Computed values

Compound & Space group & Case & Method & Remark & Surface energy σ [J m-2] \\
\hline
Rb2SbCl6 & No. 225 & (111) facet, 11.7 Å thick film & r2SCAN & - & 0.1 \\
ordered Cd0.5Zn0.5S & No. 156 & (11-20) facet, 7.9 Å thick film & RPBE & doubtful: it includes the strain energy of another functional's geometry & 0.2 \\
PtIr & No. 166 & (11-20) facet, 5.5 Å thick film & PBE & doubtful: it includes the strain energy of another functional's geometry & 2.4 \\
BiAuO3 & No. 40 & (010) facet, 13.2 Å thick film & LDA & doubtful: it includes the strain energy of another functional's geometry & 0.9 \\
H-LaBO3 & P21/m & (010) surface, 10.3 Å film & PBE & - & 1.0 \\
GeSi4C & No. 156 & (11-20) facet, 3.6 Å thick film & PBE & doubtful: it includes the strain energy of another functional's geometry & 0.8 \\
Ti3Se4 & No. 176 & (0001) facet, 3.6 Å thick film & PBE & - & 0.4 \\
ordered InP0.5Sb0.5 & No. 166 & (11-20) facet, 4.0 Å thick film & MACE-MPA-0 (machine-learned potential) & - & 0.3 \\
ordered LiZnP0.5As0.5 & No. 160 & (11-20) facet, 4.1 Å thick film & LDA & doubtful: it includes the strain energy of another functional's geometry & 0.7 \\
Si3C & No. 156 & (11-20) facet, 6.7 Å thick film & PET-OMat-S (machine-learned potential) & - & 0.7 \\
GaAlNAs & No. 156 & (11-20) facet, 3.6 Å thick film & PBEsol & doubtful: it includes the strain energy of another functional's geometry & 0.2 \\
L12 TaCo3 & No. 221 & (111) facet, 10.4 Å thick film & PBEsol & - & 3.1 \\